According to RPBE//r²SCAN+rVV10, the reaction N-H* + Ti(OEt)4 → N-Ti(OEt)3* + EtOH (first ligand exchange) on β-Si3N4(0001) with NH2 at 6.0 × 10¹⁴ cm⁻² and NH at 6.0 × 10¹⁴ cm⁻² (simulation cell of area 1.50 nm²) (remark: not checked against measurements) has a pre-reaction adsorption energy (negative = energetically favorable) of 0.60 eV, a reaction energy from separated reactants to separated products of 0.85 eV, a ΔE_rxn (separated reactants → separated products, best site found) of 0.95 eV, a net energy change for adsorption plus surface reaction, starting from separated reactants and excluding product desorption of 1.21 eV and a desorption energy of the gas-phase product of -0.36 eV.
At the r²SCAN + T-matrix and Boltzmann transport level, substitutional Na on the B site (NaB) in cubic AsB (space group F-43m, #216) (1×10²⁰ cm⁻³ defects in the -2 charge state, Na displaced on relaxation into an interstitial–vacancy-like pair, without phonon–carrier scattering) (remark: this method missed its lab check on dopants that give free carriers) shows a mean phonon-defect scattering rate at 1.5 THz (mass perturbation only) of 0.0060 ns⁻¹, a mean phonon-defect scattering rate at 2 THz (mass perturbation only) of 0.020 ns⁻¹, a mean phonon-defect scattering rate at 3 THz (mass perturbation only) of 0.12 ns⁻¹, a mean phonon-defect scattering rate at 4 THz (mass perturbation only) of 0.63 ns⁻¹, a mean phonon-defect scattering rate at 6 THz (mass perturbation only) of 1.6 ns⁻¹ and a mean phonon-defect scattering rate at 8 THz (mass perturbation only) of 0.37 ns⁻¹.
At the r²SCAN with HSE06 band edges level, substitutional Sc on the Ti site (ScTi) in anatase (O2Ti) (remark: less sure for a partly filled d or f shell; the host's gap is unsure; this method missed its lab check) shows an ε(+/-) − Ev of 0.73 eV and an Ec − ε(+/-) of 2.90 eV.
At the r²SCAN molecular dynamics level, one impact of a neutral 25 eV Ar atom on Cl/W(110) with 7.1 Cl per nm² added to the bare surface (incident along the normal, aimed at a point 0.1 Å from the highest atom, which is Cl, on a line that passes 0.08 Å from Cl 1.9 Å above the top and 1.30 Å from W 0.1 Å below the top, slab at 0 K, depths below the host's highest atom, negative above it) (remark: one trajectory, not a mean) shows a projectile depth d(t = 78.7 fs) of -3.31 Å, a projectile depth d(t = 104.5 fs) of -3.82 Å, a projectile depth d(t = 125.9 fs) of -4.30 Å, a projectile depth d(t = 148.3 fs) of -4.81 Å, a projectile depth d(t = 170.6 fs) of -5.31 Å and a projectile depth d(t = 192.9 fs) of -5.81 Å.
According to r²SCAN with HSE06 band edges + a polaron self-interaction correction, substitutional Sc on the Zn site (ScZn) in S3SeZn4 (space group P-43m, #215) (ordered alloy) (remark: this method missed its lab check on levels) has a zero-phonon line energy E_ZPL for capture of a hole by the defect with charge 0 of 2.53 eV, a relaxation energy E_rel (hole capture, initial charge 0) of 0.35 eV, an average vibrational quantum for hole capture by a center of charge 0 of 33 meV, a lower bound on the electron–phonon coupling strength (Huang–Rhys S) for hole capture at defect charge 0 of 10.5, a classical energy barrier for hole capture by multiphonon emission at charge 0 of 3.39 eV and a spectral width of the emission at T = 300 K (h⁺ capture, initial q = 0) of 0.34 eV.
At the r²SCAN+rVV10//rev-vdW-DF2 level, the formation of CH3C(O)CHC(CH2)O* + OH* from acac* + O* on the Rh(100) facet (acac: acetylacetonate) (remark: not checked against measurements) shows a ΔE_rxn (species adsorbed separately) of -0.58 eV.
At the RPBE level, diffusion of a vacancy on the Ir sublattice along the Σ3 [1-10] symmetric tilt GB with a (111) boundary plane in CsCl-type IrAl (remark: not checked against measurements) shows a migration barrier in the easiest direction minus the bulk's, plus the segregation energy of -1.26 eV.
At the r²SCAN+rVV10//rev-vdW-DF2 level, the SiH2Cl2* → SiHCl2* + H* step on Ni/Si-terminated NiSi(111) carrying 1.9 preadsorbed N,N'-dimethylacetamidinate (Me-amd) ligands per nm² (1.54 nm² cell, Me-amd: N,N'-dimethylacetamidinate) (remark: the same calculation in rev-vdW-DF2 missed its lab check on clean surfaces' barriers; the barrier may be too high, as the path starts above the reactants' lowest state; the layer rearranges into a higher form than its reference, and a lower one may exist; the search may have missed a lower arrangement of the layer; the saddle is mainly another motion than the bond's breaking; the clean surface's cell may differ in width) shows a change in transition-state energy from the clean surface, with both energies relative to the gas of 0.20 eV.
At the LDA on r²SCAN+rVV10 geometries level, the Mo(110)/wz-Al0.67Sc0.33N(0001)/Mo(110) heterostructure under short-circuit conditions (8 cation planes thick, ordered alloy with zigzag chains of the rarer cation, bcc Mo strained to fit the film, single domain, with Y in place of all the outermost cations at its top interface, polarized away from the top interface) (remark: not checked against measurements; carriers spilled into the film in r2SCAN+rVV10, so barriers and fields reflect a pinned band edge, not the interface) shows an out-of-plane electric field in the film (negative when opposite to the polarization) of 9.8 MV/cm.
According to PBEsol ΔSCF on HSE06 geometries, an Al atom (bonded to 5 O at 1.85 to 1.93 Å; 2.3 Å from the defect's centre; 0.7 Å into the amorphous Al2O3 from the interface) at an O vacancy (charge 0; 0.4 Å into the amorphous Al2O3 from the interface) in a stack of a-Al2O3/a-In3GaZn2O8 stack (remark: atoms' shifts narrowly missed their lab check; one small model of the interface; the frozen core made Al's shifts 12% off in test molecules) has a core-level shift (CLS) of Al 2p from its mean binding energy inside the pristine (defect-free) amorphous Al2O3 of 0.43 eV, an initial-state contribution to the Al 2p core-level shift relative to the mean line position inside defect-free amorphous Al2O3 of 0.72 eV and a final-state contribution to the Al 2p core-level shift relative to the mean line inside defect-free amorphous Al2O3 of -0.29 eV.
According to LC-ωPBE-D3(BJ)/SMD//B3LYP-D4, the aqueous Si(OH)3-OPO(OH)2 + H2F3⁻ reaction (Si–O cleavage, cluster model of phosphosilicate glass) (1 M etchant, 3 more waters treated explicitly, associative channel) (remark: this method missed its lab check) has a ΔG(separated reactants → reactant complex) at 25 °C of -25.0 kJ/mol, a free energy of TS1 with respect to the isolated reactants at 25 °C (Si–F formation with 4 H transfers) of 16.1 kJ/mol, a Gibbs free energy of the first intermediate (adduct) relative to the separated reactants at 25 °C of -22.2 kJ/mol, a relative Gibbs energy of TS2 (2 H transfers, 25 °C, separated reactants = 0) of 7.0 kJ/mol, a ΔG(IM2) relative to isolated reactants (adduct, T = 25 °C) of -26.7 kJ/mol and a relative Gibbs energy of TS3 (Si-O scission and H transfer, 25 °C, separated reactants = 0) of -8.5 kJ/mol.
At the optB86b-vdW on r²SCAN geometries level, Co migration by the vacancy mechanism in Mo3Si (space group Pm-3n) (on Mo's site, paired with a vacancy of Mo) (remark: not checked against measurements; an upper bound; activation energies built on it missed their lab check) shows a 3D migration barrier of 1.95 eV and an E_saddle,max (solute hops) − E_min (solute–vacancy pair) of 1.18 eV.